First-principles data

rVV10 run on beta-N3U2, (0001) face, 17.0-Å-thick slab finished: density of states within about 0.2 eV of the Fermi level = 0.975 states/eV per atom, spin polarisation near the Fermi level = 97.35 %, largest spin moment on one atom = 1.209 μB
HSE06 run on LaMn2GeSi [I4mm], (100) surface, 6.0 Å film finished: density of states within about 0.2 eV of the Fermi level = 0.323 states/eV per atom, spin polarisation near the Fermi level = 18.72 %, largest spin moment on one atom = 3.662 μB